Within r2SCAN, PaCoGe [P6₃mc] is found to have a net spin moment of 0.0 μB/atom.
YRh(BO₃)₂ [R3̄] was studied in r2SCAN, where its bulk modulus B0 equals 181 GPa.